When Pd4Au7 [P-1] is calculated with OFR2 (remark: doubtful: it includes the strain energy of another functional's geometry), the formation energy is -0.1 eV/atom. We ran DFT-r2SCAN on TlCO2H [Pnna, #52] and found that its calculated Eg is 3.7 eV. We ran SCAN+rVV10 on Sc4Ge3 [I-43d] (remark: doubtful: it includes the strain energy of another functional's geometry) and found that its formation energy is -0.9 eV/atom. We ran DFT-HSE06 on the point defect Co_Pt in Y5Pt2Ag [Fmmm, #69] (1 in every 8 substituted) and found that its substitutional energy is 3.3 eV.